- TaWCN (space group P3m1), 3 + 3 superlattice: LDA formation energy -0.19 eV/atom
- Cs2CdPbBr6 (space group P4/mmm), 1/1 SL: PBEsol+D3(BJ) (remark: doubtful: it includes the strain energy of another functional's geometry) formation energy -1.48 eV/atom
- Pt2NiPdGe4 (space group P21), 2/2 SL: PBE mean distance from Ni to its 10 nearest neighbours 2.705 Å, mean distance from Pd to its 10 nearest neighbours 2.750 Å
- InGaPAs (space group Pmm2), 1/1 SL: GW (G0W0 from PBE) calculated band gap 0.87 eV
- TiNiCo2Si2 (space group P21/c), 2/2 SL: PET-OMat-S (machine-learned potential) volume 12.2 Å³/atom
- Ge2Sb2S5, freestanding sheet, double layer, interlayer rotation 180°, S–S eclipsed across the interface: LDA ionization energy 5.68 eV
- InGaTe2, freestanding sheet: r²SCAN+D3(BJ) calculated smallest direct gap 1.772 eV
- Ca2ScReO6 (space group Fm-3m): SevenNet-l3i5 (machine-learned potential) highest zone-centre vibration of the computed cell 839.4 cm⁻¹
- InGaS2, freestanding sheet, bilayer, 180° twist, S on top of In: HSE06 (remark: doubtful) ionization energy 6.82 eV
- HfSe2, freestanding sheet: rSCAN calculated smallest direct gap 1.568 eV
- HfTiCN (space group P3m1), 3/3 SL: MACE-MPA-0 (machine-learned potential) formation energy -1.23 eV/atom
- FeCoPdPtB4 (space group P1), 2 + 2 superlattice: SevenNet-0 (machine-learned potential) (remark: doubtful: it relaxed to a cell whose proportions differ from the given one's by over 8%) shear modulus (Hill average) 33.81 GPa, Young's modulus (Hill average) 96.26 GPa
- BSb, freestanding sheet, 2L, θ = 180°, Sb-over-hollow registry: HSE06 work function 4.70 eV
- HfWN2 (space group P-6m2): revTPSS density of states within about 0.4 eV of the Fermi level 0.191 states/eV per atom
- Al6SnAu (space group P4/nmm), 2 + 2 superlattice: PET-OMat-S (machine-learned potential) volume 18.1 Å³/atom
- NbWS2Se2 (space group Pm), 2 + 2 superlattice: LDA density of states within about 0.4 eV of the Fermi level 0.358 states/eV per atom
- Bi2Se3, freestanding sheet: PBE+D3(BJ) calculated band gap 0.93 eV
- Li2Ag4SnGe (space group P4/mmm), 1/1 SL: PET-OMat-S (machine-learned potential) shear modulus (Hill average) 18.72 GPa, Young's modulus (Hill average) 51.08 GPa, Poisson's ratio (Hill average) 0.364, longitudinal speed of sound in a polycrystal 3.424 km/s, transverse speed of sound in a polycrystal 1.582 km/s, elastic Debye temperature 203.7 K
- Bi2Se2Te, sheet, two layers, turned 180°, Se over Te: HSE06@PBE electron affinity 4.57 eV
- SnS2, freestanding sheet, bilayer, 180° twist, S on top of Sn: LDA calculated smallest direct gap 1.616 eV
- MnPtTe2 (space group Pmma): PBEsol formation energy -0.08 eV/atom
- MgCdZn2O4 (space group P3m1), 1/1 SL: PBEsol mean electron effective mass 0.14 m_e
- CdHgAs4 (space group P2221), 2 + 2 superlattice: LAK (remark: doubtful: it includes the strain energy of another functional's geometry) formation energy 0.03 eV/atom
- Ga2AsP (space group P-4m2), 2/2 SL: GFN1-xTB (tight binding) shear modulus (Hill average) 32.21 GPa, Young's modulus (Hill average) 82.53 GPa, Poisson's ratio (Hill average) 0.281, Vickers hardness (empirical estimate) 4.864 GPa, longitudinal speed of sound in a polycrystal 4.910 km/s, transverse speed of sound in a polycrystal 2.710 km/s
- NaLiTaNbO6 (space group R3), 1/1 SL: HSE06 calculated band gap 4.64 eV
- AlGaAs2 (space group P3m1), 2 + 2 superlattice: GFN1-xTB (tight binding) bulk modulus 61 GPa
- BaAs2 (space group P6/mmm): RPBE density of states within about 0.4 eV of the Fermi level 0.457 states/eV per atom
- LaPt2GeSi (space group P4/nmm): PBE lattice constant a 4.361 Å, lattice constant c 10.06 Å, density 10.93 g/cm³, mean distance to the nearest neighbour 2.659 Å, mean distance from Ge to its 5 nearest neighbours 2.566 Å
- GaSe, freestanding sheet, double layer, interlayer rotation 180°, Se–Se eclipsed across the interface: r²SCAN+D3(BJ) electron affinity 3.75 eV
- WB4 (space group Immm): PBEsol density of states within about 0.4 eV of the Fermi level 0.103 states/eV per atom
- Cs2SnBr3Cl3 (space group R3m), 1/1 SL: PET-MAD-S 1.6 (machine-learned potential) volume 34.4 Å³/atom
- ZrGeSi (space group Fdd2): MS2 (remark: doubtful: it includes the strain energy of another functional's geometry) formation energy -0.54 eV/atom